Q: What does TPSS give for the Sb_Bi defect in Ba4Bi3 in No. 220 (1 in 12) (remark: doubtful)?
A: The N(E) within ~0.4 eV of EF is 0.624 states/eV per atom.

Task: estimate the LDA result for the (10-10) surface plane of Al5GaN6 in No. 157 (9.4 Å film) (remark: doubtful: it includes the strain energy of another functional's geometry).
Answer: surface formation energy 2.7 J/m²